Computed values

compound; symmetry; case; method; remark; result
hafnium oxide; #29; C_O–C_O center, charge 0, at a 4-fold site of O, C1 symmetry, local vibrational mode: the highest of 2, mainly a stretch of C-C; DFT (r2SCAN); its lab check passed, but had no case like this; isotope shift of the harmonic wavenumber (¹³C in place of ¹²C at both of the defect's C) -53.7 cm-1
wurtzite gallium nitride; #186; Al_Ga–B_Ga center, charge +1, Cs symmetry, local vibrational mode: the 8th highest of 10 found about its light atoms, in a phonon gap; DFT (r2SCAN); "its lab check passed, but had no case like this; further local modes may be missing"; isotope shift of the harmonic wavenumber (¹⁰B in place of ¹¹B at the defect's B) 3.5 cm-1